1. amorphous InGaZnO4, Zn atom (bonded to 4 O; 2.80 Å from the defect) at an O vacancy holding two H (charge +2; as one H on metal and a hydroxyl; the missing O was bonded to 3 In and 1 Zn; nearest metals Zn at 1.7 Å, In at 2.2 Å, In at 2.3 Å, In at 2.5 Å and Zn at 3.0 Å): r2SCAN meta-GGA (remark: such values missed their lab check; a learned potential made the glass) nuclear quadrupole coupling constant C_Q of ⁶⁷Zn 22.6 MHz, EFG tensor asymmetry 0.40